monoclinic HfO2 (P21/c), Zr on Hf's site next to interstitial H, net spin 0 μB at charge +1 and 1 μB at charge 0; DFT-r2SCAN (remark: one charge is never the lowest (negative U); this method missed its lab check); (1+/0) charge transition level above the VBM 4.31 eV; (1+/0) charge transition level below the CBM 0.28 eV
a vacancy of Te beside a vacancy of Te across the layer in free-standing monolayer 2H-WTe2; dielectric-dependent range-separated hybrid r2SCAN (remark: the defect holds the carrier little better than the perfect sheet does; such values missed their lab check); (1-/2-) charge transition level above the VBM 2.03 eV; (1-/2-) charge transition level below the CBM -0.13 eV; absolute (-1/-2) transition level (vacuum level = 0) -3.17 eV
Ta3N5 (Cmcm), Fe on Ta's site, on the 4c site with 6 N neighbours at a mean 2.08 Å; DFT-HSE06 (remark: less sure for a partly filled d or f shell; this method missed its lab check); (4+/3+) charge transition level above the VBM 0.62 eV; (4+/3+) charge transition level below the CBM 1.65 eV
zircon-type ZrSiO₄, F_O defect; DD-RSH-CAM (remark: this method missed its lab check); (1+/1-) charge transition level above the VBM 6.56 eV; (1+/1-) charge transition level below the CBM 1.42 eV